Calculations on InAsSSe2 (P3m1) with HSE06 (remark: doubtful: it includes the strain energy of another functional's geometry) yield a ΔH_f of -0.3 eV per atom.
With SCAN, we obtain for GeSi5C6 (P-4m2) (remark: doubtful: it includes the strain energy of another functional's geometry) a ΔH_f of -0.2 eV per atom.
With r2SCAN, we obtain for Mg2MoO5 (C2) a ΔH_f of -2.6 eV per atom.
Calculations on YRu₄Sn₆ (I4̄2m) with PBEsol yield a ΔH_f of -0.3 eV per atom.
Calculations on AgCuCoSn (Pmmm) with r2SCAN+rVV10 yield a ΔH_f of 0.3 eV per atom.
Calculations on Rh₃Ni (P6₃/mmc) with r2SCAN-L (remark: doubtful: it includes the strain energy of another functional's geometry) yield a ΔH_f of 0.1 eV per atom.
With RPA@r2SCAN, we obtain for TaV2C2 (R-3m) a ΔH_f of -0.6 eV per atom.
Calculations on Ba₃RuSb₂O₆ (P3̄m1) with r2SCAN yield a ΔH_f of -1.9 eV per atom.
Calculations on Cd₂PtSSe₂ (P3̄m1) with LDA yield a ΔH_f of -0.4 eV per atom.
With PBEsol, we obtain for Cs2CdAsH (P21/m) a ΔH_f of -0.3 eV per atom.
Calculations on TaGe2 (P4/nmm) with optB86b-vdW yield a ΔH_f of -0.2 eV per atom.
With vdW-DF2, we obtain for AgCuCl₆ (P312) a ΔH_f of -0.4 eV per atom.
With MS0, we obtain for CaYCu2Ga4 (Amm2) (remark: doubtful: it includes the strain energy of another functional's geometry) a ΔH_f of -0.5 eV per atom.
Calculations on ordered Mg₀.₅Zn₀.₅S (P3m1) with RPA@r2SCAN yield a ΔH_f of -1.4 eV per atom.
With PET-OMat-S (machine-learned potential), we obtain for WPt₄Cu₃ (I4/mmm) a ΔH_f of -0.2 eV per atom.
With PET-OMat-S (machine-learned potential), we obtain for YCo₂B₂ (I4/mmm) a ΔH_f of -0.6 eV per atom.
Calculations on C2H6Cl5SeTa (Cmc21) with LDA (remark: doubtful: it includes the strain energy of another functional's geometry) yield a ΔH_f of -0.7 eV per atom.
Calculations on CdHfRh4Zn2 (P4/mmm) with LAK (remark: doubtful: it includes the strain energy of another functional's geometry) yield a ΔH_f of -0.6 eV per atom.
Calculations on In₂GaBAs₄ (I4̄2m) with PBEsol yield a ΔH_f of -0.1 eV per atom.
Calculations on CoNiAs (Pnma) with PBEsol yield a ΔH_f of -0.3 eV per atom.
Calculations on Ga2Te5 (Cmc21) with PBEsol+D3(BJ) (remark: doubtful: it includes the strain energy of another functional's geometry) yield a ΔH_f of -0.1 eV per atom.
Calculations on Y₂MnIr₄As₃ (P4̄m2) with LDA (remark: not the ground state; doubtful: it includes the strain energy of another functional's geometry) yield a ΔH_f of -0.7 eV per atom.
With HSE06, we obtain for MgCd₂SSe₂ (Cm) a ΔH_f of -1.0 eV per atom.
With SCAN, we obtain for PbHfSe₃ (Amm2) (remark: doubtful: it includes the strain energy of another functional's geometry) a ΔH_f of -0.9 eV per atom.